First-principles data

| compound | system | theory | remark | Ru 3d5/2 core-level binding energy (CLBE, Fermi-level reference, aligned to one measured peak) [eV] | Ru 3d5/2 binding energy shift relative to the substrate peak [eV] |
|---|---|---|---|---|---|
| bare Ru(0001) | surface Ru atom (bonded to 9 Ru, and to Si and I of the adsorbate; 0.1 Å above the adsorbate-free surface's top heavy atom) beside reacted SiH2I2 (split into Si (on Ru), 2 × H (on Ru) and 2 × I (on Ru)), coverage 0.99 per nm² | RPBE ΔSCF on r2SCAN+rVV10 geometries | its lab check passed, but had no case like this; other products may be lower | 279.71 | -0.29 |